According to vdW-DF-cx, Cd6PbTe7 (space group R3m) (remark: doubtful: it includes the strain energy of another functional's geometry) has a ΔE_f of -0.3 eV atom⁻¹.
According to r²SCAN+rVV10, Al3AgNi2 (space group Cmmm, #65) has a ΔE_f of -0.4 eV atom⁻¹.
At the HSE06+D3(BJ) level, HfAlYN2 (space group C2/m, #12) shows a ΔE_f of -1.4 eV atom⁻¹.
According to hybrid DFT (HSE06), TlIrHfMg (space group F-43m, #216) has a ΔE_f of -0.3 eV atom⁻¹.